DFT results

| Crystal | Space group | Case | Functional | Remark | Result |
|---|---|---|---|---|---|
| HCl adsorbed on bare Ta(110) | - | coverage 0.81 per nm², intact | RPBE | the same calculation in r2SCAN+rVV10 missed its lab check; at best metastable, as a reacted form is lower in r2SCAN+rVV10 | binding energy to the surface (negative if bound) -0.05 eV |
| titanium monosilicide | Pnma, No. 62 | N at a vacancy trap on the Si sublattice | r2SCAN meta-GGA | not checked against measurements | log10 of the vacancy concentration per host atom required to trap 50% of the N at 100 °C -36.1; log10 of the vacancy concentration per host atom required to trap 50% of the N at 400 °C -20.1; log10 of the vacancy concentration per host atom required to trap 50% of the N at 800 °C -12.6 |
| SiH₄ adsorbed on a silicon-terminated C54 TiSi₂(111) surface already carrying 4.4 CH₃CH(CH₃)O per square nanometer | - | 1.36 nm² cell | rev-vdW-DF2 | the surface itself rearranges; the layer rearranges into a lower form than its reference; an adsorbed state may be short-lived; it may split as it lands; the search may have missed a lower arrangement of the layer | intramolecular Si–H bond length of the adsorbed species 1.49 angstrom |
| amorphous InGaZnO₄ | - | O atom (neighbours Ga at 1.85 Å (which has 4 O), In at 2.15 Å (6 O), In at 2.37 Å (4 O), In at 2.44 Å (4 O); 3.06 Å from the defect) at an O vacancy (charge 0; the missing O was bonded to 2 In and 1 Zn; nearest metals In at 1.7 Å, In at 2.0 Å, Zn at 2.6 Å, Ga at 3.4 Å and Ga at 3.7 Å), 1 eV broadening, energy scale calibrated to ZnO's measured peak | r2SCAN with a full core hole | not checked against measurements; a learned potential made the glass | X-ray absorption cross-section σ at O K-edge peak 1 of 4 0.88 Mb; σ_abs at O K-edge peak 2 of 4 0.93 Mb; σ_peak (O K-edge XAS, peak 3 of 4) 0.66 Mb; oxygen K-edge X-ray absorption cross section at peak 4 of 4 0.36 Mb |
| intermetallic Zr₂Ni₂In | P4/mbm, No. 127 | r2SCAN structure | PBEsol + Boltzmann transport with a constant mean free path | not checked against measurements | [ρ(B) − ρ(0)]/ρ(0) (orbital, B ⊥ J, mean of three axes, Bλ = 100 T nm) 1.4 %; [ρ(B) − ρ(0)]/ρ(0) (orbital, B ⊥ J, mean of three axes, Bλ = 1000 T nm) 34 %; longitudinal orbital magnetoresistance Δρ/ρ at Bℓ = 100 T nm, averaged over three axes 0.86 %; longitudinal orbital magnetoresistance Δρ/ρ at Bℓ = 1000 T nm, averaged over three axes 22 % |
| beta-trisilicon tetranitride | P6₃/m, No. 176 | missing Si atom (VSi), charge -3, spin 1/2, about Cs symmetry, nucleus: N with 3 Si at 1.73 Å, 2.81 Å from the atom with the most spin | PBEsol on HSE06 geometries | - | a_iso(¹⁴N) 0.71 MHz; dipolar hyperfine coupling T of ¹⁴N (A∥ = A_iso + 2T) 0.73 MHz; ¹⁴N nuclear quadrupole coupling constant -2.41 MHz; Voronoi spin population of the atom 0.012 electrons |
| gas-phase dissociation MoCp2(OH) → MoCp2 + OH | - | - | PBE0-D3(BJ)//ωB97X-D3(BJ) | not checked against measurements | BDE(0 K) 3.02 eV |
| reaction Al(CH₃)₂Cl₂* + Cu* → Al(CH₃)Cl₂* + Cu(CH₃)* on Al-terminated θ-CuAl₂(001) | - | - | RPBE//rev-vdW-DF2 | the surface itself rearranges | ΔE‡ from the separately adsorbed reactants 0.84 eV |
| fluorinated monoclinic HfO₂(-111) surface with 18.3 F atoms per nm² | - | one impact of a neutral 15 eV Ar atom, incident along the normal, on a line that passes 1.14 Å from F 1.0 Å above the top and 1.30 Å from Hf 0.5 Å below the top, slab at 0 K, depths below the host's highest atom, negative above it | r2SCAN molecular dynamics | one trajectory, not a mean | distance between the projectile and the closest atom at time 82.1 fs 2.49 angstrom; distance between the projectile and the closest atom at time 127.1 fs 2.79 angstrom; distance between the projectile and the closest atom at time 145.1 fs 2.94 angstrom; distance between the projectile and the closest atom at time 163.1 fs 3.04 angstrom; distance between the projectile and the closest atom at time 199.1 fs 3.60 angstrom |
| ionizing collision of an electron with a free SeCl₂ molecule producing SeCl + Cl⁺ + 2e | - | - | r2SCAN-D4//ωB97X-D3(BJ) | not checked against measurements | minimum energy thermochemically required for the reaction at 0 K 15.54 eV |
| reaction of adsorbed RhCl(PF₃)₂ with adsorbed H to give adsorbed Rh(PF₃)₂ and adsorbed HCl on Rh(111) pre-covered with 12.7 H atoms per nm² | - | 1.57 nm² cell | RPBE//rev-vdW-DF2 | - | ΔE‡ from the separately adsorbed reactants 0.88 eV |
| carbon-bridged OSG (SiCOH) with bridging CH₂:O = 1:3 (model Si₃₂C₁₆O₄₈H₃₂) | - | one HCl molecule, at one cell's bottleneck, centred 1.45 Å from the nearest atom of the undisturbed glass, closest contact H to O 1.93 Å, at the transition state | r2SCAN+rVV10 | the glass is a bond-switching model; what the saddle joins is unconfirmed; a lower path may be missing; the top is approximate, as no saddle converged | highest harmonic frequency of the guest (host atoms fixed) 2720 cm-1; ω_harm of the guest (2nd highest mode, fixed host) 550 cm-1; rigid-host harmonic frequency ω of guest mode 3 (in descending order of frequency) 280 cm-1; 4th largest harmonic wavenumber of the guest species with the host immobilized 200 cm-1; 5th largest harmonic wavenumber of the guest species with the host immobilized 170 cm-1 |